crystal & space group & method & formation energy [eV/atom] \\
\hline
tetragonal O$_{9}$SrV$_{4}$ & No. 85 & DFT (r2SCAN) & -2.8 \\